Computed values

strontium nitride bromide (R-3m, rhombohedral), selenium-for-bromine substitution by r2SCAN -> defect luminescence FWHM at 300 K 0.37 eV, total Huang-Rhys (HR) factor of the defect centre 12.2